Calculated properties

[optB88-vdW//rev-vdW-DF2] CH3CH2CH* -> CH3CH2C* + H* on PtSi(011) with Si termination, in the b < a < c setting (remark: the same calculation in rev-vdW-DF2 missed its lab check): forward activation barrier from the adsorbed reactant = 1.59 eV
[r2SCAN+rVV10//rev-vdW-DF2] the reaction BHOC(CH3)(CHC(CH3)(O))* → acac* + BH* on Mo(110), acac: acetylacetonate (remark: the same calculation in rev-vdW-DF2 missed its lab check): forward activation barrier from the adsorbed reactant = 0.89 eV
[r2SCAN+rVV10//rev-vdW-DF2] *HCO → *CH + *O on the Co/Si-terminated CoSi2(110) facet (remark: the same calculation in rev-vdW-DF2 missed its lab check): forward activation barrier from the adsorbed reactant = 0.47 eV
[r2SCAN+rVV10//rev-vdW-DF2] reaction Ru(CH2CHCHCH2)(PhEt)* → Ru(CH2CHCHCH)(PhEt)* + H* on Ru(0001) precovered with 7.5 NH per nm², 1.59 nm² cell, PhEt: ethylbenzene (remark: the same calculation in rev-vdW-DF2 missed its lab check on clean surfaces' barriers): forward activation barrier from the adsorbed reactant = 0.68 eV, ETS − E(gas-phase reactant) = -0.90 eV, change in transition-state energy from the clean surface, with both energies relative to the gas = 2.58 eV
[rev-vdW-DF2] *CH2CCHCCH2 → *CH2CCHCCH + *H on the Ni/Si-terminated NiSi(111) facet (remark: this method missed its lab check; the surface itself rearranges): forward activation barrier from the adsorbed reactant = 1.27 eV
[rev-vdW-DF2] dissociation step Mo(HI)(NH)(ad) → Mo(NH)(ad) + HI(ad) on β-Mo2N(001) with mixed Mo/N termination (remark: this method missed its lab check): forward activation barrier from the adsorbed reactant = 0.37 eV
[rev-vdW-DF2] the reaction C2H5* → C2H4* + H* on Si-terminated TaSi2(10-12) (remark: this method missed its lab check): forward activation barrier from the adsorbed reactant = 1.13 eV
[rev-vdW-DF2] dissociation of adsorbed SiH3I into adsorbed SiH3 and I on Cu(111) (remark: this method missed its lab check): forward activation barrier from the adsorbed reactant = 0.04 eV, ETS − E(gas-phase reactant) = -0.61 eV
[optB88-vdW//rev-vdW-DF2] the reaction CH2CH(O)CH2NC* → CH2CHCH2NC* + O* on Ni-terminated δ-Ni2Si(100) (axes b < a < c) (remark: the same calculation in rev-vdW-DF2 missed its lab check): forward activation barrier from the adsorbed reactant = 0.46 eV
[rev-vdW-DF2] the reaction AlH2Br* → AlHBr* + H* on Al-terminated γ-TiAl(110) (remark: this method missed its lab check; a bond is so stretched that an adsorbate may be little more than its pieces): forward activation barrier from the adsorbed reactant = 0.15 eV
[optB88-vdW//rev-vdW-DF2] the reaction CH2CHC* → CHCHC* + H* on N/Ti-terminated TiN(100) (remark: the same calculation in rev-vdW-DF2 missed its lab check): forward activation barrier from the adsorbed reactant = 1.31 eV
[RPBE//rev-vdW-DF2] reaction Al(N(CH3)2)(acac)* → Al(acac)* + N(CH3)2* on Al-terminated RuAl(100), acac: acetylacetonate: forward activation barrier from the adsorbed reactant = 1.32 eV
[optB88-vdW//rev-vdW-DF2] reaction Al(hfac)* → Al* + hfac* on Rh(211), hfac: hexafluoroacetylacetonate (remark: the same calculation in rev-vdW-DF2 missed its lab check; a much lower path may exist): forward activation barrier from the adsorbed reactant = 1.68 eV
[RPBE//rev-vdW-DF2] CH2NH2* dissociation to CHNH2* and H* on C54-phase TiSi2(131) with mixed Si/Ti termination (indexed with a < b < c): forward activation barrier from the adsorbed reactant = 1.03 eV
[r2SCAN+rVV10//rev-vdW-DF2] reaction NiH(tmeda)Cl* → Ni(tmeda)Cl* + H* on Al/Ni-terminated NiAl(110), tmeda: tetramethylethylenediamine (remark: the same calculation in rev-vdW-DF2 missed its lab check; further bonds break past the saddle): forward activation barrier from the adsorbed reactant = 0.50 eV
[optB88-vdW//rev-vdW-DF2] reaction chain-C6* → 2 CCC* on Al-terminated θ-CuAl2(001), chain-C6: a chain of bare carbon atoms (remark: the same calculation in rev-vdW-DF2 missed its lab check; a much lower path may exist): forward activation barrier from the adsorbed reactant = 1.58 eV
[optB88-vdW//rev-vdW-DF2] the reaction Rh(PF3)2* → Rh(PF3)* + PF3* on Si-terminated MnP-type RhSi(011) (axes b < a < c) (remark: the same calculation in rev-vdW-DF2 missed its lab check): forward activation barrier from the adsorbed reactant = 1.37 eV
[RPBE//rev-vdW-DF2] dissociation of adsorbed CH3CH2OH into adsorbed CH3CH2O and H on W(110): forward activation barrier from the adsorbed reactant = 0.45 eV, ETS − E(gas-phase reactant) = 0.18 eV
[RPBE//rev-vdW-DF2] elementary step Si2* → 2 Si* on RhAl(110) with mixed Al/Rh termination (remark: an adsorbate's atoms are at most weakly bonded to each other): forward activation barrier from the adsorbed reactant = 0.11 eV
[RPBE//rev-vdW-DF2] O2* → 2 O* on EtCp-precovered Ir(111) (1.9 EtCp/nm²), surface cell area 1.61 nm² (remark: the top lies below the separated reactants or products): forward activation barrier from the adsorbed reactant = -0.03 eV, transition-state energy relative to the separately adsorbed products = 1.71 eV
[optB88-vdW//rev-vdW-DF2] reaction Mo(CH3NCH2)* → Mo* + CH3NCH2* on Si-terminated hexagonal MoSi2(10-11) (remark: the same calculation in rev-vdW-DF2 missed its lab check; the surface itself rearranges): forward activation barrier from the adsorbed reactant = 0.94 eV
[r2SCAN+rVV10//rev-vdW-DF2] dissociation of adsorbed CH3C(CH2)N into CH3C(CH)N* and H* on Si-terminated Mo3Si(110) (remark: the same calculation in rev-vdW-DF2 missed its lab check): forward activation barrier from the adsorbed reactant = 0.94 eV
[RPBE//rev-vdW-DF2] *CH3O → *HCHO + *H on the Co/Si-terminated CoSi(100) facet: forward activation barrier from the adsorbed reactant = 0.80 eV
[r2SCAN+rVV10//rev-vdW-DF2] reaction Co(CH3NC(CH3)NCH2)(Me-amd)* → Co(Me-amd)* + CH3NC(CH3)NCH2* on Co(0001), Me-amd: N,N'-dimethylacetamidinate (remark: the same calculation in rev-vdW-DF2 missed its lab check; its magnetic state may differ from rev-vdW-DF2's): forward activation barrier from the adsorbed reactant = 0.50 eV
[optB88-vdW//rev-vdW-DF2] *CH3C(CH)CH2 → *CH3C(CH)CH + *H on the Al/Sc-terminated Al3Sc(111) facet (remark: the same calculation in rev-vdW-DF2 missed its lab check): forward activation barrier from the adsorbed reactant = 0.48 eV
[rev-vdW-DF2] dissociation of adsorbed CH3CH into adsorbed CH3 and CH on the Si-terminated NiSi2(111) surface (remark: this method missed its lab check): forward activation barrier from the adsorbed reactant = 2.06 eV
[RPBE//rev-vdW-DF2] SiFCH3* -> SiCH3* + F* on IrSi(011) with Si termination, in the b < a < c setting: forward activation barrier from the adsorbed reactant = 0.48 eV
[optB88-vdW//rev-vdW-DF2] reaction AlCpCl* → AlCl* + (Cp)* on Al-terminated Al3Ti(110) (remark: the same calculation in rev-vdW-DF2 missed its lab check): forward activation barrier from the adsorbed reactant = 0.59 eV
[r2SCAN+rVV10//rev-vdW-DF2] reaction AlCpCl2* → AlCpCl* + Cl* on Al/Co-terminated CoAl(110) (remark: the same calculation in rev-vdW-DF2 missed its lab check; the slab's lower magnetic state isn't used): forward activation barrier from the adsorbed reactant = 0.06 eV, ETS − E(gas-phase reactant) = -3.58 eV
[rev-vdW-DF2] the reaction HCHO* → HCO* + H* on Al/Ir-terminated IrAl(110) (remark: this method missed its lab check): forward activation barrier from the adsorbed reactant = 0.56 eV, ETS − E(gas-phase reactant) = -0.80 eV